LiGaSn$_{2}$Se$_{6}$ (#9), (130) surface plane; r²SCAN; surface energy 0.28 J/m²
Hf2Ti3C4 (C2/m); r²SCAN; ratio of the second-greatest to the greatest of the three principal plasma energies 0.85; share of sunlight that a flat surface absorbs 53 %; transmittance of daylight through a film 10 nm thick 29 %; plasmonic quality −ε1/ε2 at 633 nm 0.00; reflectance at 633 nm 43 %; contrast of the reflectance between polarisations at 633 nm 10 points
Mg$_{2}$PN$_{3}$ (#36), (110) surface plane; r²SCAN; surface energy 1.87 J/m²
BaTm$_{2}$O$_{4}$ (#63); r²SCAN; lattice thermal conductivity along a at 300 K by the Boltzmann equation in r2SCAN 10.28 W/(m K); lattice thermal conductivity along b at 300 K by the Boltzmann equation in r2SCAN 6.47 W/(m K); lattice thermal conductivity along c at 300 K by the Boltzmann equation in r2SCAN 6.18 W/(m K); free path beyond which half of the heat is carried at 300 K by the Boltzmann equation in r2SCAN 28.2 nm; mean lattice thermal conductivity with one isotope of each element at 300 K by the Boltzmann equation in r2SCAN 7.66 W/(m K); share of the heat-carrying phonons' scattering that is by four-phonon collisions at 300 K by the Boltzmann equation in r2SCAN 6.5 %